orthorhombic Mg8S3O2SeTe2 (space group #25) was studied in DFT (PBEsol), where its volume equals 21.7 Å³/atom.
Within DFT (PBEsol), tetragonal Ag4HfMg5 (space group #123) is found to have a volume of 18.4 Å³/atom.